VMnSe₃F (P1) by r2SCAN+rVV10 (remark: the magnetic order is undecided) -> max. atomic moment 3.98 Bohr magnetons, volume magnetization μ_0M 0.42 T, abs((N_↑ − N_↓)/(N_↑ + N_↓)) at E_F 78 %